Task: estimate the r²SCAN+rVV10 result for the etch step (*O)SiF3 + HF(g) + HF(g) → *OH + HF(g) + SiF4(g) (HF breaking the last Si-O back bond, with a second HF as the proton's relay; once the site has reacted with 2 HF) on a-SiO$_2$ (1.4 free OH nm⁻²) (at the Si that starts bonded to F at 1.56, F at 1.57, F at 1.58 and O at 1.59 Å, whose 1.59 Å bond breaks, 1.45 nm² cell) (remark: this method missed its lab check on barriers; a lower path may exist; one patch of a glass that a learned potential made; one site of one small amorphous model; the barrier may be largely the molecule's release from another site; the surface is metastable, as it has a lower form).
Answer: activation energy from the adsorbed state 1.37 eV, transition-state energy minus the sum of the isolated reactant energies -0.02 eV and transition-state energy relative to the adsorbed products 1.07 eV